monoclinic potassium metathioborate (KBS2) in C2/c
functional: HSE06
theoretical least direct gap: 3.97 eV

Cs2HgI4 in P21/m
functional: r2SCAN+rVV10
theoretical least direct gap: 2.23 eV

orthorhombic LiFe2AsO6 in Pmn21
functional: r2SCAN+U
theoretical least direct gap: 2.75 eV

tetragonal KAgIn2Te4 in I-4
functional: HSE06
theoretical least direct gap: 0.80 eV

tetragonal Cs2LiVO4 in I-4
functional: HSE06
theoretical least direct gap: 5.39 eV

RbTlAg2I6 in P1
functional: HSE06
theoretical least direct gap: 1.70 eV

tetragonal ordered CuGa0.5Al0.5Se2 in I-42m
functional: HSE06
theoretical least direct gap: 1.42 eV

rhombohedral Na2RuIrO6 in R3
functional: r2SCAN+rVV10
theoretical least direct gap: 0.59 eV

rhombohedral sodium manganese trifluoride (NaMnF3) in R3
functional: r²SCAN
theoretical least direct gap: 2.55 eV

CaB2O4 in Aea2
functional: HSE06
theoretical least direct gap: 7.30 eV

rhombohedral PH2F3 in R3
functional: r2SCAN+D4
theoretical least direct gap: 7.15 eV

sphene (calcium titanium silicate) in C2/c
functional: r²SCAN
theoretical least direct gap: 3.57 eV

rhombohedral TlLaSe2 in R-3m
functional: HSE06
theoretical least direct gap: 2.68 eV

hexagonal tungsten(III) chloride (WCl3) in P63/mcm
functional: r2SCAN+U+rVV10
theoretical least direct gap: 3.79 eV

orthorhombic NaPO2F2 in Pnma
functional: PBE0
theoretical least direct gap: 7.94 eV
density: 2.27 g/cm³
energy above competing phases: 10 meV/atom

rhombohedral Cu3TeS3Cl in R3m
functional: HSE06
theoretical least direct gap: 1.96 eV